Compound, Symmetry, Theory, Rigidity modulus [GPa], Tensile modulus [GPa]
LaIr2Ge2, I4/mmm, DFT-r2SCAN, 88, 218